crystal & space group & functional & E_coh (AFQMC) [eV atom⁻¹] & correlation fraction of the cohesive energy (E_coh^corr/E_coh) [%] \\
\hline
CuPt-ordered GaAlAs2 & R3m & AFQMC on cohesion (with the RPA's size correction) & 3.65 & 44.2 \\
MgSb2Te4 & R-3m & AFQMC on cohesion (with the RPA's size correction) & 2.76 & 75 \\
MgBeSi2P4 & I-4, No. 82 & AFQMC on cohesion (with the RPA's size correction) & 4.03 & 41 \\
spinel cadmium aluminate & - & AFQMC on cohesion (with the RPA's size correction) & 5.52 & 34 \\
CsLiZn3O4 & Cm, No. 8 & AFQMC on cohesion (with the RPA's size correction) & 3.64 & 43 \\
Sr2SiS4 & P21/m & AFQMC on cohesion (with the RPA's size correction) & 4.73 & 32 \\
Rb2Te (rubidium telluride) & P63/mmc, No. 194 & AFQMC on cohesion (with the RPA's size correction) & 2.45 & 37 \\
wurtzite-derived Mg2SbN3 & - & AFQMC on cohesion (with the RPA's size correction) & 3.95 & 53 \\
CuIn3P2S2 & P-4m2, No. 115 & AFQMC on cohesion (with the RPA's size correction) & 3.552 & 46 \\
ScAlCO & P63mc, No. 186 & AFQMC on cohesion (with the RPA's size correction) & 6.38 & 31 \\
BaZn2O3 & Immm, No. 71 & AFQMC on cohesion (with the RPA's size correction) & 4.24 & 41 \\
MgAl2SiN4 & I-42m, No. 121 & AFQMC on cohesion (with the RPA's size correction) & 5.56 & 35.5 \\
RbSnS3 & P-1, No. 2 & AFQMC on cohesion (with the RPA's size correction) & 3.487 & 45 \\
Cu2B2Se3S & C2, No. 5 & AFQMC on cohesion (with the RPA's size correction) & 4.08 & 46 \\
BaSr2(PO4)2 & R-3m, No. 166 & AFQMC on cohesion (with the RPA's size correction) & 5.80 & 34 \\